Simulation summary

GGA-PBEsol run on Mo4TaNb (No. 65), [100]–[001] shear strain: +3% finished: lowest optical phonon at the zone centre (negative if imaginary) = 160.8 cm⁻¹
r²SCAN run on In2NP (P3m1) finished: lowest optical phonon at the zone centre (negative if imaginary) = 32.38 cm⁻¹
r²SCAN run on Y4Te3S4 (No. 12), [100]–[010] shear strain: +3.6% finished: lowest optical phonon at the zone centre (negative if imaginary) = 14.27 cm⁻¹, mean electronic relative permittivity = 7.442, long-wavelength refractive index (mean over directions) = 2.728
r²SCAN run on Bi2Cu2Ba (No. 129) finished: lowest optical phonon at the zone centre (negative if imaginary) = -27.81 cm⁻¹
r²SCAN run on Hg3S2Se (P31m) finished: lowest optical phonon at the zone centre (negative if imaginary) = 20.26 cm⁻¹
GGA-PBEsol run on AlGa2BP4 (No. 111), at the lattice parameters of Ga2AlBAs4 finished: lowest optical phonon at the zone centre (negative if imaginary) = 112.8 cm⁻¹
PET-OMAD-S (machine-learned potential) run on AlSc5N6 (No. 47) finished: lowest optical phonon at the zone centre (negative if imaginary) = 85.12 cm⁻¹
GGA-PBEsol run on PdCs2ClBr3 (No. 38) finished: lowest optical phonon at the zone centre (negative if imaginary) = 50.48 cm⁻¹, mean electronic relative permittivity = 2.944, long-wavelength refractive index (mean over directions) = 1.716
EAM (force field) run on Al3Pt4W (No. 123) (remark: doubtful: it relaxed to a cell whose proportions differ from the given one's by over 8%) finished: lowest optical phonon at the zone centre (negative if imaginary) = 36.78 cm⁻¹
SevenNet-l3i5 (machine-learned potential) run on Sn7C (No. 25), uniaxial [001] strain of +1.5%, laterally clamped finished: lowest optical phonon at the zone centre (negative if imaginary) = 30.38 cm⁻¹
HSE run on NbRu2Al (Fm-3m), +0.5% uniaxial strain along [111] finished: lowest optical phonon at the zone centre (negative if imaginary) = 207.1 cm⁻¹
PET-MAD-S 1.6 (machine-learned potential) run on hcp Ru (P63/mmc), -1% uniaxial strain along [1-100] finished: lowest optical phonon at the zone centre (negative if imaginary) = 188.9 cm⁻¹
GAM run on AlIn5P4Sb2 (No. 156), uniaxial strain ∥ [1-100]: +0.75% finished: lowest optical phonon at the zone centre (negative if imaginary) = 25.96 cm⁻¹
GGA-PBEsol run on Al4AsSb3 (No. 156) finished: lowest optical phonon at the zone centre (negative if imaginary) = 40.38 cm⁻¹
GGA-PBEsol run on Ni2LaCaSi4 (No. 38), at 2 GPa finished: lowest optical phonon at the zone centre (negative if imaginary) = 123.1 cm⁻¹
GGA-PBEsol run on CuAl2-type In2Ag, at 2 GPa finished: lowest optical phonon at the zone centre (negative if imaginary) = 54.09 cm⁻¹
GGA-PBEsol run on L12 AgPt3 (No. 221), uniaxial [001] strain of +1.6%, laterally clamped finished: lowest optical phonon at the zone centre (negative if imaginary) = 117.5 cm⁻¹
GAM run on Al2AsSb (P-4m2) finished: lowest optical phonon at the zone centre (negative if imaginary) = 89.99 cm⁻¹
HSE run on Sr4PBiO (No. 107) finished: lowest optical phonon at the zone centre (negative if imaginary) = 57.63 cm⁻¹
PET-OMat-S (machine-learned potential) run on GaAuZr (No. 216) finished: lowest optical phonon at the zone centre (negative if imaginary) = 160.2 cm⁻¹
AM05 run on Cd3HgTe4 (R3m) finished: lowest optical phonon at the zone centre (negative if imaginary) = 23.34 cm⁻¹
HSE run on MgAg2SiSe4 (Pmn21) finished: lowest optical phonon at the zone centre (negative if imaginary) = 28.77 cm⁻¹
rVV10 run on PtSnS2Te2 (No. 10), uniaxial [100] strain of -3.6%, laterally clamped (remark: doubtful: it relaxed to a cell whose proportions differ from the given one's by over 8%) finished: lowest optical phonon at the zone centre (negative if imaginary) = 71.56 cm⁻¹
GGA-PBEsol run on BaGeAs2O8 (No. 12), -0.5% (001) biaxial strain finished: lowest optical phonon at the zone centre (negative if imaginary) = 55.48 cm⁻¹